monoclinic Ge₄MoTaTi₆ [C2/m, monoclinic] by MACE-MPA-0 (machine-learned potential) => transverse sound velocity v_t of the polycrystalline aggregate 2.798 km s⁻¹, Debye temperature from elastic wave velocities 372.3 K
Mg2CdTeSe2 [P21] by PET-OMAD-S (machine-learned potential) => transverse sound velocity v_t of the polycrystalline aggregate 1.720 km s⁻¹, Debye temperature from elastic wave velocities 187.9 K
monoclinic Li₂O₄PbRb₂ [C2/m, monoclinic] by PBEsol => transverse sound velocity v_t of the polycrystalline aggregate 2.343 km s⁻¹, Debye temperature from elastic wave velocities 320.1 K
MgCuAgHfTe4 [I-4] by PET-MAD-S 1.6 (machine-learned potential) => transverse sound velocity v_t of the polycrystalline aggregate 1.301 km s⁻¹, Debye temperature from elastic wave velocities 138.8 K
orthorhombic Cd₃Se₂Te₃Zn₂ [Imm2, orthorhombic] by PBEsol => transverse sound velocity v_t of the polycrystalline aggregate 1.739 km s⁻¹, Debye temperature from elastic wave velocities 189.1 K
trigonal Al₉Ti₂Y [P-3m1, trigonal] by PET-OMAD-S (machine-learned potential) => transverse sound velocity v_t of the polycrystalline aggregate 4.104 km s⁻¹, Debye temperature from elastic wave velocities 531.3 K
tetragonal BaEu₄Na [P4/mmm, tetragonal] by r2SCAN => transverse sound velocity v_t of the polycrystalline aggregate 1.231 km s⁻¹, Debye temperature from elastic wave velocities 113.6 K
InGaAlVAs4 [Pm] by MACE-MPA-0 (machine-learned potential) => transverse sound velocity v_t of the polycrystalline aggregate 2.103 km s⁻¹, Debye temperature from elastic wave velocities 240.3 K
tetragonal Ga₂O₄ScSe₂Y [I4mm, tetragonal] by SevenNet-0 (machine-learned potential) => transverse sound velocity v_t of the polycrystalline aggregate 2.557 km s⁻¹, Debye temperature from elastic wave velocities 334.8 K
triclinic AgCuSSiTe₃Zn [P1, triclinic] by PET-MAD-S 1.6 (machine-learned potential) => transverse sound velocity v_t of the polycrystalline aggregate 1.995 km s⁻¹, Debye temperature from elastic wave velocities 225.5 K
La2Mn2O3S2 [I4/mmm] by PBEsol (remark: not the ground state) => transverse sound velocity v_t of the polycrystalline aggregate 2.225 km s⁻¹, Debye temperature from elastic wave velocities 297.4 K
monoclinic Br₄CsK₂Rb [P2/m, monoclinic] by PBEsol => transverse sound velocity v_t of the polycrystalline aggregate 1.464 km s⁻¹, Debye temperature from elastic wave velocities 143.1 K
orthorhombic Br₄CsCu₂Tl [I222, orthorhombic] by PBEsol => transverse sound velocity v_t of the polycrystalline aggregate 0.698 km s⁻¹, Debye temperature from elastic wave velocities 72.97 K
tetragonal C₄Cr₃Mo₂Nb₂V [I4mm, tetragonal] by SevenNet-0 (machine-learned potential) => transverse sound velocity v_t of the polycrystalline aggregate 3.013 km s⁻¹, Debye temperature from elastic wave velocities 451.8 K
MgCdZnTe2Se [C2] by PET-MAD-S 1.6 (machine-learned potential) => transverse sound velocity v_t of the polycrystalline aggregate 1.871 km s⁻¹, Debye temperature from elastic wave velocities 200.6 K
orthorhombic CaLaSi₂ [Amm2, orthorhombic] by HSE06 => transverse sound velocity v_t of the polycrystalline aggregate 3.394 km s⁻¹, Debye temperature from elastic wave velocities 384.4 K
monoclinic Mg₄O₈SnZr [P2/m, monoclinic] by SOGGA => transverse sound velocity v_t of the polycrystalline aggregate 4.215 km s⁻¹, Debye temperature from elastic wave velocities 622.8 K
orthorhombic AlGaPo₄Sr [I222, orthorhombic] by PET-MAD-S 1.6 (machine-learned potential) => transverse sound velocity v_t of the polycrystalline aggregate 1.418 km s⁻¹, Debye temperature from elastic wave velocities 142.4 K
Rb2Zn2OSe2 [C2/m] by HISS => transverse sound velocity v_t of the polycrystalline aggregate 2.028 km s⁻¹, Debye temperature from elastic wave velocities 232.2 K
monoclinic InLuO₈Ta₂ [Cm, monoclinic] by PBEsol => transverse sound velocity v_t of the polycrystalline aggregate 2.469 km s⁻¹, Debye temperature from elastic wave velocities 340.4 K
MgLiAgTiSe4 [I-4] by PBEsol => transverse sound velocity v_t of the polycrystalline aggregate 1.517 km s⁻¹, Debye temperature from elastic wave velocities 175.3 K
La2Pd4PtAu3Ag2 [Pm] by PET-MAD-S 1.6 (machine-learned potential) => transverse sound velocity v_t of the polycrystalline aggregate 1.655 km s⁻¹, Debye temperature from elastic wave velocities 206.4 K
tetragonal CGa₂Mn₂Y [P4/mmm, tetragonal] by HISS => transverse sound velocity v_t of the polycrystalline aggregate 3.314 km s⁻¹, Debye temperature from elastic wave velocities 436.4 K
orthorhombic BrCaClI₂Rb₂ [Immm, orthorhombic] by rev-vdW-DF2 => transverse sound velocity v_t of the polycrystalline aggregate 1.282 km s⁻¹, Debye temperature from elastic wave velocities 125.7 K